DFT results

compound	symmetry	case	theory	remark	result
the aqueous cleavage of the Si-N bond of Si(CH3)3-NHSiH3 (a cluster model of SiCN) by acid hydrolysis with H3O⁺	-	3 further explicit waters, etchant at 1 mol/L, associative path	LC-ωPBE-D3(BJ)/SMD//B3LYP-D4	this method missed its lab check	Gibbs free energy of the reactant complex relative to the separated reactants at 25 °C 3.4 kJ/mol; Gibbs free energy of the first transition state (Si-O bond formation) relative to the separated reactants at 25 °C 36.9 kJ/mol; ΔG of the adduct intermediate with respect to the separate reactants at 25 °C 32.2 kJ/mol; Gibbs free energy change from the separated reactants to the product complex at 25 °C -26.5 kJ/mol
neutral Li atom interacting with a neutral Ne atom in vacuum	-	energetically lowest electronic state obtained	scalar-relativistic r²SCAN	-	excitation energy from the lowest to the next electron configuration found at 0.05 Å 0.49 eV; excitation energy from the lowest to the next electron configuration found at 0.07 Å 0.89 eV; excitation energy from the lowest to the next electron configuration found at 0.4 Å 0.95 eV; excitation energy from the lowest to the next electron configuration found at 0.45 Å 0.87 eV; excitation energy from the lowest to the next electron configuration found at 0.5 Å 0.90 eV
reaction Pt(CH3)3Cp(g) + SiH3CH3(g) → PtSi(s) + CpH(g) + 2 C2H4(g) + 3 H2(g)	-	-	ωB97M(2) with measured sublimation enthalpies and rev-vdW-DF2's formation energy of the solid	the same calculation in ωB97M-V missed its lab check	enthalpy of reaction at 298 K -0.52 eV
gas-phase reaction Sb(NHtBu)3 → Sb(NHtBu)2 + NHtBu	-	-	a collision-limit estimate on ωB97M(2)//PBE0-D3(BJ)	not checked against measurements	log10 of the upper-bound first-order rate constant (s⁻¹) in the high-pressure limit at 200 °C -8.7; log10 of the upper-bound first-order rate constant (s⁻¹) in the high-pressure limit at 300 °C -3.5; log10 of the upper-bound first-order rate constant (s⁻¹) in the high-pressure limit at 400 °C 0.1
monoclinic (P21/c) Hf0.5Zr0.5O2 with La on 6.25% of the cation sites and F on 3.12% of the anion sites	-	stress-free, one quasi-random Hf15Zr15La2O62F2 cell	LDA	not checked against measurements	mean optical dielectric constant 5.05
gas-phase reaction [FeBr2]2 → 2 FeBr2	-	-	PBE0-D3(BJ)	a ground state's spin is unsure	enthalpy of dissociation at 298 K 142.6 kJ/mol; ΔS_rxn at 298 K and 1 bar 168 J/(mol K)
beta-silicon nitride	-	Hᵢ-B_Si complex, charge -1, spin 1/2, about C1 symmetry, nucleus: H with 3 N at 2.35 to 2.50 Å and 2 Si at 2.57 to 2.63 Å, part of the defect and with the most spin	DD-PBE0 on HSE06 geometries	this charge is never the stable one	isotropic component of the ¹H hyperfine tensor 1355 MHz; ¹H anisotropic hyperfine constant b (A∥ = a + 2b) -1.24 MHz; local spin population from Voronoi analysis 0.798 electrons
amorphous InGaZnO₄ cooled from the melt at 270 K/ps	-	In atom (bonded to 6 O; 3.83 Å from the defect) at an O vacancy holding one H (charge +1; as H on metal; the missing O was bonded to 1 In, 1 Ga and 2 Zn; nearest metals Ga at 1.9 Å, Zn at 2.0 Å, In at 2.1 Å, Zn at 2.6 Å and Ga at 3.5 Å)	r²SCAN	not checked against measurements; a learned potential made the glass; without the cell's charged background, about 0.2 eV higher per unit of positive charge; with the core hole its sign may differ	initial-state indium 1s core-electron binding energy minus its mean value in the film without defects 0.47 eV; In 1s binding energy shift in the initial-state approximation, relative to the same atom without the defect 0.61 eV
Ni2Si	Pnma	0.2 at.% excess Ni	PBEsol + dilute-defect thermodynamics	the same calculation in r2SCAN missed its lab check on diffusion in compounds; a lower path may exist	Q_eff (E_f + Em) for diffusion via Si vacancies, ∥ a, 300 °C 2.77 eV; Ea = E_f + Em for diffusion along [100] mediated by Ni antisite-vacancy pairs at 300 °C, effective value 2.78 eV; effective activation energy for divacancy-mediated diffusion along the a axis at 300 °C (formation + migration) 2.62 eV
cubic gallium arsenide	-	Mn_Ga center, 1 × 10^20 defects per cm^3, each with charge -1 and 5 unpaired electrons, no phonon scattering by free carriers	r²SCAN + T-matrix and Boltzmann transport	this method missed its lab check on dopants that give free carriers; the defect's scattering is probably a little low; leaves out scattering by the defect's spin or reorientation	loss of lattice thermal conductivity (LTC) at 300 K 26 %; excess thermal resistivity at 300 K 8.1 m K/kW
monoclinic ZrO2	P21/c	B on Zr's site, charge -1, B relaxed off the site, like an interstitial beside a vacancy, no free-carrier scattering, averaged over directions	HSE06 (partly with r²SCAN force constants) + T-matrix and Boltzmann transport	the same calculation in r2SCAN missed its lab check on dopants that give free carriers; the defect's scattering is probably a little low; the host's anharmonic force constants fit less well than usual	κ_lat(300 K) at a defect concentration of 1×10¹⁷ cm⁻³ 11.1 W/(m·K); κL at 300 K with 1 × 10¹⁸ defects/cm³ 11.1 W/(m·K); phonon thermal conductivity at 300 K and a defect density of 1 × 10¹⁹ cm⁻³ 10.8 W/(m·K); lattice thermal conductivity (LTC) with 1 × 10^20 defects/cm^3 at T = 300 K 8.81 W/(m·K); κph (T = 300 K, n_def = 1 × 10²¹ cm⁻³) 4.55 W/(m·K)
neutral Ni atom interacting with a neutral Zr atom in vacuum	-	lowest-lying state found, measured from the free-atom dissociation limit	scalar-relativistic ωB97M-V	not checked against measurements	V(r = 2 Å) -1.339 eV
a-InGaZnO (In:Ga:Zn = 1:1:2)	-	O atom (bonded to 2 In and 2 Zn; 2.63 Å from the defect) at an O vacancy (charge +2; the missing O was bonded to 3 In and 1 Zn; nearest metals In at 2.1 Å, In at 2.2 Å, Zn at 2.4 Å, In at 2.8 Å and Zn at 3.5 Å)	LAK on r²SCAN geometries	such values missed their lab check; a learned potential made the glass; includes a lasting rearrangement of the glass	¹⁷O quadrupolar coupling constant C_Q -3.08 MHz
CN/IrAl(110), Al/Ir-terminated surface	-	periodic surface cell of 1.02 square nanometres	rev-vdW-DF2	-	work function at a coverage of 7.8 per nm² 7.23 eV; adsorbate Bader charge, averaged over the adlayer, at 7.8 adsorbates/nm² -0.76 e; work function at a coverage of 11.7 per nm² 8.77 eV; adsorbate Bader charge, averaged over the adlayer, at 11.7 adsorbates/nm² -0.53 e
initially pristine α-Al₂O₃(0001) after substitution of 2 F for each of 7.3 O atoms per nm²	-	in-plane supercell area: 1.37 nm2	r²SCAN+rVV10	a rebuilt layer, which a real surface needn't reach	average Bader charge on added F atoms coordinated to 2 Al -0.89 e; r(F-Al), average bond length for added F atoms bonded to 2 Al 1.810 Å
3C-silicon carbide	-	O_C center, net charge +2 e	r²SCAN	-	oxygen–silicon distance for the 4 closest silicon neighbors 2.01 Å; harmonic oxygen–silicon stretch constant for the 4 closest silicon atoms -2.4 eV/Å²
adsorbed antimony cluster of 3 atoms on graphene	-	most favorable adsorption geometry found, cluster unreacted with the surface	rev-vdW-DF2	the same calculation in r2SCAN+rVV10 missed its lab check	energy per atom to break the cluster up completely into isolated adatoms on the surface 1.87 eV; E_detach (one atom to an isolated adatom) 2.32 eV; mean adsorption energy per atom relative to free atoms (positive = exothermic) 2.05 eV
a-HfO₂ with a surface OH coverage of 6.7 per nm²	-	(1-ethyl-1,4-cyclohexadiene)(ethylbenzene)ruthenium adsorbed, 1.19 nm² periodic slab model	r²SCAN+rVV10	crowded by its periodic images; one patch of a glass that a learned potential made	μ_cell(after adsorption) − μ_cell(before adsorption), positive for the positive end outward -0.08 e Å; vibrational zero-point term in the adsorption energy 0.04 eV; ΔS_ads (harmonic, 250 °C, 1 bar) -210 J/(mol K)
gaseous SnCl	-	name: tin monochloride	CCSD(T)//ωB97X-D3(BJ)	not checked against measurements	vertical ionization potential 7.23 eV; adiabatic IE 7.16 eV; electron affinity (vertical) 1.24 eV; adiabatic electron affinity (AEA) 1.37 eV; VDE (anion) 1.46 eV
gas-phase dissociation IF7⁺ (in loosely held pieces) → IF6⁺ + F	-	-	ωB97M-V//ωB97X-D3(BJ)	not checked against measurements	dissociation energy at 0 K 0.06 eV
neutral Be atom interacting with a neutral Hf atom in vacuum	-	screened-to-unscreened ratio of the internuclear potential, for the lowest state found	scalar-relativistic r²SCAN	not checked against measurements; lacks spin-orbit coupling, which matters here	screening function of the repulsive pair potential at 0.7 Å 0.0262; screening function of the repulsive pair potential at 0.8 Å 0.0184; screening function of the repulsive pair potential at 0.9 Å 0.0127; screening function of the repulsive pair potential at 1 Å 0.00878; screening function of the repulsive pair potential at 1.1 Å 0.00606; screening function of the repulsive pair potential at 1.2 Å 0.00423
rutile-phase TiO₂ containing 2 Al in place of Ti and 1 vacant O site per 8 formula units	-	lowest-energy arrangement considered, +2% biaxial epitaxial strain, (101) film, SG P1, axes as in ideal rutile	LDA	the same calculation in PBEsol on the r2SCAN+rVV10 structure missed its lab check	ε∞ along a 5.47; bb component of the electronic dielectric tensor 5.51; clamped-ion dielectric constant in the c direction 6.51
ZrSi2	Cmcm	0.2 at.% excess Si	RPBE + transition-state theory with r²SCAN vibrations	the same calculation in r2SCAN missed its lab check on diffusion in compounds; a lower path may exist	Ea of the net-transport (non-tracer) diffusivity of Zr along b at 300 °C 4.80 eV; log10 D_Zr (cm²/s) at 100 °C, ∥ b, net transport, not tracer -68.0; log10 D_Zr (cm²/s) at 300 °C, ∥ b, net transport, not tracer -45.3; log10 D_Zr (cm²/s) at 400 °C, ∥ b, net transport, not tracer -39.1
wurtzite gallium nitride	P6₃mc, hexagonal	V_Ga-B_Ga complex, μ_tot(q = 0) = 3 μB, μ_tot(q = -1) = 2 μB, q = -1 in a metastable atomic configuration	r²SCAN	the spin is unsure; such barriers missed their lab check, and real ones can be far lower	Eb (Marcus), electron capture, q = 0 0.70 eV; classical activation energy for hole capture at charge -1, from the CC diagram 0.31 eV; nonradiative hole capture barrier in the Marcus approximation, charge state -1 before capture 0.29 eV
tetragonal (P42/nmc) HfO2 with N on 3.12% of the anion sites and compensating vacancies on 1.56% of the O sites	-	stress-free, Hf32O61N2 cell	PBEsol	not checked against measurements; the tetragonal cell is distorted, and is tetragonal only on average; the atoms moved further after the cell was relaxed, which leaves some stress	mean optical dielectric constant 5.26
clean (110) facet of W	-	reaction [CH3O3S]* + Mo(CO)6 → [CH3O3S]Mo(CO)5* + CO at a full inhibitor layer of methanesulfonic acid (bound by MeSO3H → CH3SO3* + ½ H2; 6.1 per nm²), 1.48 nm² periodic slab, gas held at 10 Pa	transition-state theory on rev-vdW-DF2//r²SCAN+rVV10	not checked against measurements; with estimated vibrations	log10(r_net / s⁻¹) per site at 150 °C, competing reactions neglected -14.5; log10(r_net / s⁻¹) per site at 250 °C, competing reactions neglected -12.3; log10(r_net / s⁻¹) per site at 350 °C, competing reactions neglected -10.7
PSG with a 1:8 P:Si atomic ratio (modeled as Si₃₂P₄O₇₄)	-	reaction Si-O + HF → Si-F + H-O of one molecule with one Si-O bond, single 1.62 Å bond picked for low TS energy, attacked Si 4-fold coordinated by O, leaving O 2-fold coordinated by Si, bond angle at that O 132°	r²SCAN on r²SCAN+rVV10 geometries	barely checked against measurements; the glass is a bond-switching model; probably about 0.2 eV too low, to judge by coupled cluster on molecules	saddle-point energy (isolated molecule + pristine glass taken as zero) 0.59 eV; Ea (from the molecule's lowest state next to the bond) 1.09 eV
gaseous SnCl2(NEtMe)⁻	-	singlet, anion of: dichloro(ethylmethylamido)tin	ωB97X-D3(BJ)	-	shortest center-to-ligand Sn-Cl distance 2.470 Å; maximum Sn–Cl distance (central atom to ligand) 2.516 Å; Sn-N internuclear distance 2.085 Å; Cl-Sn-Cl bond angle 97 degrees; θ_min(Cl–Sn–N) 95 degrees; maximum Cl–Sn–N valence angle 96 degrees
[Pt(C₃H₄N₂)(H₂O)₃]²⁺ in aqueous solution	-	square planar, singlet, ligand bound by 1 ring N, protonated at ring N; ligand, in any protonation state: imidazole	ωB97M-V/SMD//B3LYP-D4 with no outer waters	-	intrinsic atomic orbital (IAO) charge of the Pt atom 0.92 e; intrinsic atomic orbital charge on the imidazole ligand 0.36 e; mean IAO charge of the aqua ligands 0.24 e; intrinsic atomic orbital (IAO) charge of the most positive hydrogen 0.458 e
Cl at the Cu(111)/TiN(111) coincidence interface with Ti-terminated TiN	-	solute in place of Cu, 1.1 Å away from the interface plane, areal density one solute per 0.66 nm², 4:3 cell matching, rotation angle 30°, TiN in-plane strains of -2.4% and -2.4%	r²SCAN	not checked against measurements; an idealized interface, with no sites tried inside the TiN	E_seg relative to a substitutional site in bulk Cu (negative if bound) -0.91 eV
gaseous Pt(OAc)2	-	name: bis(acetato)platinum	ωB97M-V//ωB97X-D3(BJ)	-	Pt 5d character of the excess-electron orbital in the relaxed anion 51 %; Pt 6s character of the excess-electron orbital in the relaxed anion 33 %; O 2p character of the excess-electron orbital in the relaxed anion 14 %; root-mean-square orbital radius r_rms of the excess electron (relaxed anion) 1.6 Å
gaseous MoCl4(NHtBu)	-	name: (tert-butylamido)tetrachloromolybdenum	ωB97M-V//ωB97X-D3(BJ)	not checked against measurements	adiabatic electron affinity (AEA) 3.87 eV